HSE06+D3 run on chalcopyrite lithium indium ditelluride (I-42d) finished: E_f = -0.71 eV/atom